Relaxed structures from a DFT study of these cases, among others:
- a bilayer of BiTeCl (Te-Bi-Cl from the bottom) in AbC AbC stacking; sites lettered from the bottom, anions in capitals
- a bilayer of BiTeCl (Te-Bi-Cl from the bottom) in AbC BcA stacking; sites lettered from the bottom, anions in capitals
- a bilayer of BiTeCl (Te-Bi-Cl from the bottom) midway between AbC AbC and AbC BcA stacking; sites lettered from the bottom, anions in capitals
- a bilayer of BiTeCl (Te-Bi-Cl from the bottom) in AbC CaB stacking; sites lettered from the bottom, anions in capitals
- a bilayer of BiTeCl (Te-Bi-Cl from the bottom) sliding from AbC AbC to AbC BcA stacking; sites lettered from the bottom, anions in capitals
- a bilayer of BiTeCl (Te-Bi-Cl from the bottom) with its upper layer shifted 1/6 of the cell's long diagonal from AbC CaB stacking; sites lettered from the bottom, anions in capitals
- a bilayer of BiTeCl (Te-Bi-Cl from the bottom) with its upper layer shifted 5/12 of the cell's long diagonal from AbC CaB stacking; sites lettered from the bottom, anions in capitals
- a bilayer of BiTeCl (Te-Bi-Cl from the bottom) with its upper layer shifted 7/12 of the cell's long diagonal from AbC CaB stacking; sites lettered from the bottom, anions in capitals

They can include metastable forms, forms that only their symmetry keeps from distorting, and reference structures, such as a clean host or a free molecule. Many lattices were held, and may come from another functional.

A free-standing sheet (2 Bi, 2 Cl and 2 Te atoms), relaxed in r2SCAN+rVV10:
6
Lattice="3.6778 -2.1234 0 3.6778 2.1234 0 0 0 24" pbc="T T F"
Te 0 0 6.67
Bi 2.452 0 8.439
Cl 4.904 0 10.057
Te 4.904 0 13.941
Bi 0 0 15.712
Cl 2.452 0 17.331

A free-standing sheet (2 Bi, 2 Cl and 2 Te atoms), relaxed in r2SCAN+rVV10 with the layers' lateral shift held:
6
Lattice="3.6778 -2.1234 0 3.6778 2.1234 0 0 0 24" pbc="T T F"
Te 0.004 0 6.833
Bi 2.464 0 8.601
Cl 4.887 0 10.219
Te 6.134 0 13.779
Bi 1.22 0 15.549
Cl 3.68 0 17.168

A free-standing sheet (2 Bi, 2 Cl and 2 Te atoms), relaxed in r2SCAN+rVV10:
6
Lattice="3.6778 -2.1234 0 3.6778 2.1234 0 0 0 24" pbc="T T F"
Te 0 0 7.096
Bi 2.452 0 8.863
Cl 4.904 0 10.478
Te 0 0 13.519
Bi 2.452 0 15.287
Cl 4.904 0 16.907

A free-standing sheet (2 Bi, 2 Cl and 2 Te atoms), relaxed in r2SCAN+rVV10 with the layers' lateral shift held:
6
Lattice="3.6778 -2.1234 0 3.6778 2.1234 0 0 0 24" pbc="T T F"
Te 7.353 0 7.043
Bi 2.443 0 8.81
Cl 4.916 0 10.426
Te 0.61 0 13.571
Bi 3.071 0 15.34
Cl 5.513 0 16.959

A free-standing sheet (2 Bi, 2 Cl and 2 Te atoms), relaxed in r2SCAN+rVV10 with the layers' lateral shift held:
6
Lattice="3.6778 -2.1234 0 3.6778 2.1234 0 0 0 24" pbc="T T F"
Te 0 0 7.003
Bi 2.448 0 8.771
Cl 4.908 0 10.386
Te 1.225 0 13.611
Bi 3.682 0 15.38
Cl 6.126 0 16.999

A free-standing sheet (2 Bi, 2 Cl and 2 Te atoms), relaxed in r2SCAN+rVV10 with the layers' lateral shift held:
6
Lattice="3.6778 -2.1234 0 3.6778 2.1234 0 0 0 24" pbc="T T F"
Te 0.002 0 7.034
Bi 2.454 0 8.801
Cl 4.9 0 10.414
Te 1.841 0 13.582
Bi 4.292 0 15.35
Cl 6.739 0 16.969

A free-standing sheet (2 Bi, 2 Cl and 2 Te atoms), relaxed in r2SCAN+rVV10:
6
Lattice="3.6778 -2.1234 0 3.6778 2.1234 0 0 0 24" pbc="T T F"
Te 0 0 7.078
Bi 2.452 0 8.845
Cl 4.904 0 10.457
Te 2.452 0 13.539
Bi 4.904 0 15.306
Cl 0 0 16.925

A free-standing sheet (2 Bi, 2 Cl and 2 Te atoms), relaxed in r2SCAN+rVV10 with the layers' lateral shift held:
6
Lattice="3.6778 -2.1234 0 3.6778 2.1234 0 0 0 24" pbc="T T F"
Te 7.351 0 6.831
Bi 2.442 0 8.599
Cl 4.918 0 10.217
Te 3.674 0 13.782
Bi 6.133 0 15.551
Cl 1.226 0 17.17

A free-standing sheet (2 Bi, 2 Cl and 2 Te atoms), relaxed in rev-vdW-DF2:
6
Lattice="3.6807 -2.125 0 3.6807 2.125 0 0 0 25" pbc="T T F"
Te 0 0 7.178
Bi 2.454 0 8.967
Cl 4.908 0 10.601
Te 4.908 0 14.399
Bi 0 0 16.191
Cl 2.454 0 17.822

A free-standing sheet (2 Bi, 2 Cl and 2 Te atoms), relaxed in rev-vdW-DF2 with the layers' lateral shift held:
6
Lattice="3.6807 -2.125 0 3.6807 2.125 0 0 0 25" pbc="T T F"
Te 0.005 0 7.333
Bi 2.467 0 9.122
Cl 4.89 0 10.755
Te 6.139 0 14.245
Bi 1.221 0 16.037
Cl 3.682 0 17.668

A free-standing sheet (2 Bi, 2 Cl and 2 Te atoms), relaxed in rev-vdW-DF2:
6
Lattice="3.6807 -2.125 0 3.6807 2.125 0 0 0 25" pbc="T T F"
Te 0 0 7.606
Bi 2.454 0 9.393
Cl 4.908 0 11.025
Te 0 0 13.974
Bi 2.454 0 15.763
Cl 4.908 0 17.397

A free-standing sheet (2 Bi, 2 Cl and 2 Te atoms), relaxed in rev-vdW-DF2 with the layers' lateral shift held:
6
Lattice="3.6807 -2.125 0 3.6807 2.125 0 0 0 25" pbc="T T F"
Te 7.358 0 7.551
Bi 2.444 0 9.339
Cl 4.92 0 10.971
Te 0.61 0 14.028
Bi 3.074 0 15.818
Cl 5.517 0 17.45

A free-standing sheet (2 Bi, 2 Cl and 2 Te atoms), relaxed in rev-vdW-DF2 with the layers' lateral shift held:
6
Lattice="3.6807 -2.125 0 3.6807 2.125 0 0 0 25" pbc="T T F"
Te -0.001 0 7.503
Bi 2.449 0 9.29
Cl 4.913 0 10.921
Te 1.226 0 14.077
Bi 3.686 0 15.868
Cl 6.13 0 17.499

A free-standing sheet (2 Bi, 2 Cl and 2 Te atoms), relaxed in rev-vdW-DF2 with the layers' lateral shift held:
6
Lattice="3.6807 -2.125 0 3.6807 2.125 0 0 0 25" pbc="T T F"
Te 0.002 0 7.527
Bi 2.455 0 9.315
Cl 4.904 0 10.944
Te 1.842 0 14.054
Bi 4.296 0 15.844
Cl 6.745 0 17.475

A free-standing sheet (2 Bi, 2 Cl and 2 Te atoms), relaxed in rev-vdW-DF2:
6
Lattice="3.6807 -2.125 0 3.6807 2.125 0 0 0 25" pbc="T T F"
Te 0 0 7.566
Bi 2.454 0 9.354
Cl 4.908 0 10.982
Te 2.454 0 14.016
Bi 4.908 0 15.805
Cl 0 0 17.436

A free-standing sheet (2 Bi, 2 Cl and 2 Te atoms), relaxed in rev-vdW-DF2 with the layers' lateral shift held:
6
Lattice="3.6807 -2.125 0 3.6807 2.125 0 0 0 25" pbc="T T F"
Te 7.357 0 7.329
Bi 2.444 0 9.118
Cl 4.922 0 10.75
Te 3.677 0 14.249
Bi 6.138 0 16.041
Cl 1.228 0 17.672

A free-standing sheet (2 Bi, 2 Cl and 2 Te atoms), relaxed in optB86b-vdW:
6
Lattice="3.6683 -2.1179 0 3.6683 2.1179 0 0 0 25" pbc="T T F"
Te 0 0 7.175
Bi 2.446 0 8.968
Cl 4.891 0 10.606
Te 4.891 0 14.394
Bi 0 0 16.189
Cl 2.446 0 17.825

A free-standing sheet (2 Bi, 2 Cl and 2 Te atoms), relaxed in optB86b-vdW with the layers' lateral shift held:
6
Lattice="3.6683 -2.1179 0 3.6683 2.1179 0 0 0 25" pbc="T T F"
Te 0.005 0 7.327
Bi 2.459 0 9.119
Cl 4.873 0 10.757
Te 6.119 0 14.242
Bi 1.217 0 16.037
Cl 3.67 0 17.673

A free-standing sheet (2 Bi, 2 Cl and 2 Te atoms), relaxed in optB86b-vdW:
6
Lattice="3.6683 -2.1179 0 3.6683 2.1179 0 0 0 25" pbc="T T F"
Te 0 0 7.593
Bi 2.446 0 9.384
Cl 4.891 0 11.019
Te 0 0 13.98
Bi 2.446 0 15.772
Cl 4.891 0 17.41

A free-standing sheet (2 Bi, 2 Cl and 2 Te atoms), relaxed in optB86b-vdW with the layers' lateral shift held:
6
Lattice="3.6683 -2.1179 0 3.6683 2.1179 0 0 0 25" pbc="T T F"
Te 7.334 0 7.539
Bi 2.436 0 9.33
Cl 4.903 0 10.967
Te 0.608 0 14.032
Bi 3.063 0 15.826
Cl 5.499 0 17.463

A free-standing sheet (2 Bi, 2 Cl and 2 Te atoms), relaxed in optB86b-vdW with the layers' lateral shift held:
6
Lattice="3.6683 -2.1179 0 3.6683 2.1179 0 0 0 25" pbc="T T F"
Te -0.001 0 7.492
Bi 2.441 0 9.284
Cl 4.896 0 10.92
Te 1.222 0 14.079
Bi 3.673 0 15.873
Cl 6.11 0 17.509

A free-standing sheet (2 Bi, 2 Cl and 2 Te atoms), relaxed in optB86b-vdW with the layers' lateral shift held:
6
Lattice="3.6683 -2.1179 0 3.6683 2.1179 0 0 0 25" pbc="T T F"
Te 0.002 0 7.518
Bi 2.447 0 9.309
Cl 4.887 0 10.943
Te 1.836 0 14.055
Bi 4.281 0 15.848
Cl 6.722 0 17.484

A free-standing sheet (2 Bi, 2 Cl and 2 Te atoms), relaxed in optB86b-vdW:
6
Lattice="3.6683 -2.1179 0 3.6683 2.1179 0 0 0 25" pbc="T T F"
Te 0 0 7.555
Bi 2.446 0 9.346
Cl 4.891 0 10.979
Te 2.446 0 14.019
Bi 4.891 0 15.811
Cl 0 0 17.447

A free-standing sheet (2 Bi, 2 Cl and 2 Te atoms), relaxed in optB86b-vdW with the layers' lateral shift held:
6
Lattice="3.6683 -2.1179 0 3.6683 2.1179 0 0 0 25" pbc="T T F"
Te 7.332 0 7.324
Bi 2.435 0 9.116
Cl 4.906 0 10.753
Te 3.664 0 14.246
Bi 6.117 0 16.041
Cl 1.224 0 17.677

A free-standing sheet (2 Bi, 2 Cl and 2 Te atoms), relaxed in LDA:
6
Lattice="3.6227 -2.0915 0 3.6227 2.0915 0 0 0 24" pbc="T T F"
Te 0 0 6.801
Bi 2.415 0 8.57
Cl 4.83 0 10.162
Te 4.83 0 13.841
Bi 0 0 15.613
Cl 2.415 0 17.198

A free-standing sheet (2 Bi, 2 Cl and 2 Te atoms), relaxed in LDA with the layers' lateral shift held:
6
Lattice="3.6227 -2.0915 0 3.6227 2.0915 0 0 0 24" pbc="T T F"
Te 0.003 0 6.951
Bi 2.424 0 8.719
Cl 4.818 0 10.312
Te 6.04 0 13.691
Bi 1.202 0 15.464
Cl 3.626 0 17.048

A free-standing sheet (2 Bi, 2 Cl and 2 Te atoms), relaxed in LDA:
6
Lattice="3.6227 -2.0915 0 3.6227 2.0915 0 0 0 24" pbc="T T F"
Te 0 0 7.245
Bi 2.415 0 9.012
Cl 4.83 0 10.608
Te 0 0 13.397
Bi 2.415 0 15.168
Cl 4.83 0 16.755

A free-standing sheet (2 Bi, 2 Cl and 2 Te atoms), relaxed in LDA with the layers' lateral shift held:
6
Lattice="3.6227 -2.0915 0 3.6227 2.0915 0 0 0 24" pbc="T T F"
Te 7.243 0 7.187
Bi 2.406 0 8.954
Cl 4.842 0 10.549
Te 0.601 0 13.455
Bi 3.026 0 15.227
Cl 5.429 0 16.813

A free-standing sheet (2 Bi, 2 Cl and 2 Te atoms), relaxed in LDA with the layers' lateral shift held:
6
Lattice="3.6227 -2.0915 0 3.6227 2.0915 0 0 0 24" pbc="T T F"
Te 0 0 7.138
Bi 2.411 0 8.905
Cl 4.835 0 10.498
Te 1.207 0 13.505
Bi 3.628 0 15.277
Cl 6.034 0 16.862

A free-standing sheet (2 Bi, 2 Cl and 2 Te atoms), relaxed in LDA with the layers' lateral shift held:
6
Lattice="3.6227 -2.0915 0 3.6227 2.0915 0 0 0 24" pbc="T T F"
Te 0.002 0 7.164
Bi 2.416 0 8.931
Cl 4.828 0 10.522
Te 1.812 0 13.48
Bi 4.228 0 15.252
Cl 6.639 0 16.837

A free-standing sheet (2 Bi, 2 Cl and 2 Te atoms), relaxed in LDA:
6
Lattice="3.6227 -2.0915 0 3.6227 2.0915 0 0 0 24" pbc="T T F"
Te 0 0 7.21
Bi 2.415 0 8.978
Cl 4.83 0 10.566
Te 2.415 0 13.435
Bi 4.83 0 15.206
Cl 0 0 16.791

A free-standing sheet (2 Bi, 2 Cl and 2 Te atoms), relaxed in LDA with the layers' lateral shift held:
6
Lattice="3.6227 -2.0915 0 3.6227 2.0915 0 0 0 24" pbc="T T F"
Te 7.243 0 6.948
Bi 2.409 0 8.716
Cl 4.839 0 10.308
Te 3.62 0 13.694
Bi 6.04 0 15.467
Cl 1.207 0 17.051

A free-standing sheet (2 Bi, 2 Cl and 2 Te atoms), relaxed in r2SCAN+rVV10 with the layers' lateral shift held:
6
Lattice="3.6778 -2.1234 0 3.6778 2.1234 0 0 0 24" pbc="T T F"
Te 3.678 2.119 6.922
Bi 2.448 -0.011 8.69
Cl 4.907 0.016 10.307
Te 1.226 0.526 13.689
Bi 3.682 0.535 15.458
Cl 6.126 0.531 17.077
